DFT results

r2SCANh gives BaAl(BO3)F2 (space group P-62c) a net magnetic moment μ of 0.00 μB/atom.

r²SCAN gives ordered Mg<sub>0.5</sub>Zn<sub>0.5</sub>O (space group I-42d) a compression modulus of 137 GPa.

Meep, on r2SCAN predicts that BaRuSi (space group P4/nmm) has an image contrast of the mask's dense lines of 97.5 % and a mask-induced best-focus difference between two pitches of 7.3 nm.

Boltzmann equation in r2SCAN+U predicts that Li<sub>4</sub>CrCl<sub>6</sub>F (space group R3) (temperature: 300) has a mean relative phonon linewidth at 300 K (BTE, r2SCAN+U) of 11.69 %.